Calculated properties

| Crystal | Case | Theory | Remark | Segregation energy from its most stable site in bulk Mo (negative if bound) [eV] |
|---|---|---|---|---|
| C diffusion along the coincidence interface of Mo(001) with TiN(001) | matched at 8:9 surface cells, rotated by 45°, TiN strained by -0.7% and -0.7% | r2SCAN | this method missed its lab check; an idealized interface | -2.25 |
| W diffusion along the Σ19 (116)[1-10] symmetric tilt grain boundary in bcc Mo | - | PBEsol | the same calculation in r2SCAN missed its lab check | 0.00 |